Calculated properties

At the SevenNet-0 (machine-learned potential) level, Na₂PNO₆ in Pm shows a formation energy per atom of -1.49 eV per atom.